First-principles data

Formula & Symmetry & System & Method & Result \\
\hline
CsSc2Te4 & P2/m & (001) surface & r²SCAN & surface energy per unit area 0.17 J m-2 \\
GeSeS & I-42d & gap: HSE06, wavelength: 193, period: 100, width: 30, height: 150 & PBEsol with the gap of HSE06, with independent particles & real part of the film's complex refractive index at 193 nm 1.96; imaginary part of the film's refractive index at 193 nm 1.04 \\